Computed values

Au2SnSb in R-3m
functional: r²SCAN
unit-cell edge length a: 4.081 Å
c-axis lattice parameter: 19.20 Å
mass per unit volume: 11.41 g/cm3
mean nearest-neighbor separation: 2.848 Å
shortest Sb nearest-neighbour distance: 2.849 Å
distance from antimony to the furthest atom in its first coordination sphere: 2.849 Å

Cu2CaSnSSe3 in Cm, No. 8
functional: HSE
remark: doubtful
harmonic mean of the directional hole effective masses: 0.616 m_0

Ag2InBS4 in I-4, +3% biaxial strain in the (001) plane, other dimensions held
functional: r2SCAN+D3(BJ)
εs: 10.8

Sr3GeO5 in P-43m, No. 215, at 15 GPa
functional: HSE
atomic volume: 14.6 Å^3/atom

RbLiZrF6 in P312, No. 149
functional: HSE
ΔEf: -3.57 eV per atom

CoAuCu in P3m1, +2% biaxial strain in the (11-20) plane
functional: EAM (force field)
remark: without LO-TO splitting
top zone-centre optical mode: 219 cm^-1

Mg2Zn4Se4STe in P1
functional: GGA-PBEsol
εs: 9.4

BaSrPdPtH8 in Cm, No. 8
functional: r²SCAN
εs: 11.4

rutile GeO2, -2% uniaxial strain along [110]
functional: r2SCAN+D3(BJ)
remark: without LO-TO splitting
top zone-centre optical mode: 890 cm^-1
measured: unstrained GeO2 (rutile, P42/mnm): highest zone-centre phonon 870 cm⁻¹ (single crystal, B2g, Raman)

Mg2Cd2SSe2Te in Amm2, No. 38
functional: TM
electron band mass: 0.17 m_0

CaZnOS in P6_3mc, No. 186
functional: SevenNet-0+D3(BJ) (machine-learned potential)
atomic volume: 17.1 Å^3/atom

MgCuP in P4/nmm, No. 129
functional: LDA
ΔEf: -0.47 eV per atom

L12 TiCo3 in Pm-3m, +2.4% biaxial strain in the (110) plane, other dimensions held
functional: GGA-PBEsol
remark: without LO-TO splitting
top zone-centre optical mode: 275 cm^-1

CaTiPt2Ga in I-4m2, No. 119
functional: PBEsol+DMFT
maximum long-time d-shell magnetic moment in the paramagnetic phase: 0.233 μ_B
largest instantaneous d-electron local moment: 1.614 μ_B
quasiparticle mass renormalization: 1.120

CdZnTe2 in I-42d, No. 122
functional: evGW0@PBEsol
calculated band gap Eg: 1.76 eV

BaFeRhP2 in I-4m2, No. 119
functional: GGA-PBEsol
ΔEf: -0.98 eV per atom

NaLi2BiI6 in R3, No. 146
functional: GGA-PBEsol
elastic-constant Debye temperature TD: 127.6 K

PtS in P4_2/m, No. 84, -0.75% biaxial strain in the (001) plane
functional: SevenNet-l3i5 (machine-learned potential)
remark: without LO-TO splitting
top zone-centre optical mode: 409 cm^-1

Bi3Sb2Se in P-3m1
functional: PET-MAD-S 1.6 (machine-learned potential)
ΔEf: -0.06 eV per atom

MgSeO4 in Pmn2_1, No. 31
functional: HSE
calculated Eg^dir: 5.659 eV
harmonic mean of the directional hole effective masses: 2.313 m_0

V3MoSi2 in Cmmm, No. 65, on the lattice of Ti3MoSi2
functional: r²SCAN
remark: without LO-TO splitting
top zone-centre optical mode: 319 cm^-1

Cu2ZnSnS4 in I-42m, No. 121, +1.5% uniaxial strain along [100]
functional: r2SCANh
calculated band gap Eg: 1.03 eV

HfNb2Mo in P4/mmm
functional: rMS-RPBEl
atomic volume: 18.1 Å^3/atom

RePt3 in I4/mmm, No. 139
functional: optB86b-vdW
ΔEf: -0.05 eV per atom